1. CaMg<sub>2</sub>Au<sub>2</sub>Zn<sub>2</sub> in R-3m, No. 166: r2SCAN unscreened Drude plasma energy 6.21 eV, minimum unscreened plasma energy over polarizations 4.76 eV, lowest-energy plasmon 9.18 eV, LSPR quality factor −ε′/ε″ (λ = 633 nm) 1.9, solar absorptance at zero transmittance 25 %, visible light transmittance of a 10 nm film 47 %
2. AuZn2 in Pnma: r2SCAN unscreened Drude plasma energy 7.78 eV, minimum unscreened plasma energy over polarizations 6.79 eV, lowest-energy plasmon 12.34 eV, LSPR quality factor −ε′/ε″ (λ = 633 nm) 0.90, solar absorptance at zero transmittance 23 %, visible light transmittance of a 10 nm film 27 %
3. Sc<sub>4</sub>Ni<sub>13</sub>C<sub>4</sub> in Cmmm, No. 65: r2SCAN unscreened Drude plasma energy 2.22 eV, minimum unscreened plasma energy over polarizations 1.95 eV, lowest-energy plasmon 13.12 eV, LSPR quality factor −ε′/ε″ (λ = 633 nm) 0.10, solar absorptance at zero transmittance 43 %, visible light transmittance of a 10 nm film 26 %
4. Ti5NbZn2 in I4/mmm: r2SCAN unscreened Drude plasma energy 3.44 eV, minimum unscreened plasma energy over polarizations 2.48 eV, lowest-energy plasmon 17.13 eV, solar absorptance at zero transmittance 42 %, visible light transmittance of a 10 nm film 21 %, width of the energy range where the principal components of Re ε differ in sign 0.00 eV